At the r2SCAN+rVV10 level, octafluorocyclobutane adsorbed on dried amorphous SiO2, with strained, exposed Si and 1.4 free OH per nm² (coverage 0.69 × 10¹⁴ cm⁻², molecular state) (remark: one small patch, and a learned potential made the glass; the surface is metastable, as it has a lower form) shows a shortest nonbonded distance from F of the adsorbed species to Si of the substrate surface of 2.88 Å and a maximum change in C–F bond length upon adsorption of 0.011 Å.